{"compound": "β-Si3N4(0001) with 6.0 NH2 and 6.0 NH per nm²", "system": "N atom (in C6H18N3Sn; bonded to 2 C and Sn; accepting an H bond from N; one of 3 alike) of the adsorbed product of the step N-H* + Sn(NMe2)4 → N-Sn(NMe2)3* + HNMe2, coverage 0.67 per nm²", "method": "r2SCAN on r2SCAN+rVV10 geometries", "remark": "the product may have lower forms", "Bader charge of N (ground state) [e]": -1.29, "Bader charge of N (with the core hole, counting its charge) [e]": -1.20, "adsorbate's gain of Bader electrons with the core hole (which overstates the charge transfer)": 0.17, "range of the initial-state N 1s shifts over the like atoms (highest less lowest) [eV]": 0.32}